Calculations on the (310) surface of Nb3Bi (Pm-3n) with r2SCAN yield a work function of 3.84 eV.

Calculations on the Y₂ThCo (0 1 0) surface (#62) with r2SCAN yield a work function of 2.84 eV.